DFT results

Calculations on CaMgO₂ (Pnma) with DFT (r2SCAN) yield an energy spacing of the two uppermost valence bands of 0.00 eV.

Calculations on RbTl₃Mn₂Cl₉ (P3̄m1) with DFT (r2SCAN) yield a T_C of 196 K, a T_MF of 445 K, a Weiss temperature θ_W of 445 K and a bandwidth of the spin-wave dispersion of 83 meV.